{"compound": "[Cr(C3H4N2)(H2O)5]³⁺ in aqueous solution", "system": "octahedral, quartet, ligand bound by 1 ring N, protonated at ring N; ligand, in any protonation state: imidazole", "method": "ωB97M-V/SMD//B3LYP-D4 with no outer waters", "Wiberg bond order from Cr to the ligand's ring N": 0.47, "lowest Wiberg bond order from Cr to water": 0.31, "highest Wiberg bond order from Cr to water": 0.36}